| Crystal | Symmetry | Functional | Result |
|---|---|---|---|
| RhPtGe4 | #15 | DFT (r2SCAN) | imaginary dielectric function ε2 (interband only) at 3 eV 18; imaginary dielectric function ε2 (interband only) at 5 eV 11 |
| PrScTeO6 | #163 | DFT (r2SCAN) | electron effective mass for density of states calculations 1.2 mₑ; CB effective density of states at room temperature 3.2e+19 per cm³; energy separation between the two lowest conduction bands 0.20 eV; valence-band hole effective mass 3.3 mₑ; hole density-of-states effective mass 5.4 mₑ; hole effective density of states (Nv) at room temperature 3.2e+20 per cm³ |